PBEsol predicts that RhPt₅Ag₄ [P4/mmm, no. 123] has a C33 of 243.3 GPa, a C44 of 66.28 GPa, a ν (Hill average) of 0.368, a speed of sound (longitudinal, polycrystalline) of 4.169 km s⁻¹, a polycrystalline shear wave velocity of 1.903 km s⁻¹ and a θD from the mean sound velocity of 256.5 K.
r2SCAN gives Zr₄CuNi [I422, no. 97] a C33 of 138.5 GPa, a C44 of 21.83 GPa, a ν (Hill average) of 0.435, a speed of sound (longitudinal, polycrystalline) of 4.386 km s⁻¹, a polycrystalline shear wave velocity of 1.486 km s⁻¹ and a θD from the mean sound velocity of 189.8 K.
PBEsol gives La₃PdNi₂ [P4/mmm, no. 123] a C33 of 112.6 GPa, a C44 of 10.21 GPa, a ν (Hill average) of 0.403, a speed of sound (longitudinal, polycrystalline) of 3.405 km s⁻¹, a polycrystalline shear wave velocity of 1.373 km s⁻¹ and a θD from the mean sound velocity of 165.6 K.
PBEsol predicts that Zr4TiC2Se [P-6m2] has a C33 of 235.4 GPa, a C44 of 87.72 GPa, a ν (Hill average) of 0.229, a speed of sound (longitudinal, polycrystalline) of 6.296 km s⁻¹, a polycrystalline shear wave velocity of 3.731 km s⁻¹ and a θD from the mean sound velocity of 483.2 K.
PBEsol gives Zr₅Zn₂Al [I4/mmm, no. 139] a C33 of 130.3 GPa, a C44 of 74.93 GPa, a ν (Hill average) of 0.326, a speed of sound (longitudinal, polycrystalline) of 4.973 km s⁻¹, a polycrystalline shear wave velocity of 2.529 km s⁻¹ and a θD from the mean sound velocity of 315.8 K.
HSE06+D3 predicts that AlPSiS [P3m1, no. 156] has a C33 of 24.55 GPa, a C44 of 4.18 GPa and a ν (Hill average) of 0.253.
r2SCAN+D3(BJ) gives ordered Ta₀.₅Nb₀.₅Te₂ [R3m, no. 160] a C33 of 40.87 GPa, a C44 of 18.62 GPa and a ν (Hill average) of 0.209.
PBEsol gives V₇Ru [I4/mmm, no. 139] a C33 of 344.4 GPa, a C44 of 42.01 GPa, a ν (Hill average) of 0.373, a speed of sound (longitudinal, polycrystalline) of 6.392 km s⁻¹, a polycrystalline shear wave velocity of 2.873 km s⁻¹ and a θD from the mean sound velocity of 411.5 K.